Simulation summary

Q: What does r2SCAN+rVV10 give for In2BeSe4 [No. 121]?
A: The mean electron effective mass is 0.17 m_e.